NbGaO4 (space group Cmmm, No. 65)
functional: GGA-PBEsol
formation energy: -2.36 eV/atom